Formula & Case & Theory & Remark & ¹⁷O NMR quadrupolar coupling parameter C_Q [MHz] & Electric-field-gradient (EFG) asymmetry η \\
\hline
InGaZnO$_{4}$ (amorphous, low density, 4.75 g/cm³) & O atom (bonded to 1 In, 1 Ga and 1 Zn; 3.12 Å from the defect) at an O vacancy holding one H (charge -1; as H on metal; the missing O was bonded to 1 In and 3 Zn; nearest metals Zn at 1.7 Å, In at 2.0 Å, Zn at 2.3 Å, Zn at 3.1 Å and Zn at 3.2 Å) & DFT-r2SCAN & such values missed their lab check; a learned potential made the glass; it may ionize in a larger cell; metals trap two of the electrons, and in HSE06 such forms are almost never as stable as charge +1 & 4.57 & 0.65 \\